Formula & Case & Functional & Remark & Surface stress along the cell's 7.15 Å edge (positive if tensile) [N/m] & Surface stress perpendicular to the cell's 7.15 Å edge (positive if tensile) [N/m] & Magnitude of the shear surface stress along the cell's 7.15 Å edge [N/m] \\
\hline
a free-standing (111) film of 5 cation layers cut from non-polar orthorhombic (Pbcn) HfO2 & indexed on a 4.9 × 5.7 × 5.2 Å cell, with 2 × (O replaced by 2 F) on each face per 48 Å² cell & r²SCAN+rVV10 & not checked against measurements & 0.76 & 0.61 & 0.07 \\